Computed values

compound, symmetry, theory, remark, result
Mg4I3Br5, Cm, PBE+D3(BJ), -, hole effective mass (harmonic mean over directions) 0.690 mₑ; shear modulus (VRH average) 10.19 GPa; VRH Young's modulus 25.80 GPa; maximum zone-centre phonon frequency ω_max of the modelled cell 288.5 1/cm; excess enthalpy over a mechanical mixture of P-3m1 MgBr2 and P-3m1 MgI2 12.09 meV per atom; Poisson's ratio νH in the Hill approximation 0.266
Ge2SnSiO8, P1, revPBE+D3(BJ), doubtful, hole effective mass (harmonic mean over directions) 7.468 mₑ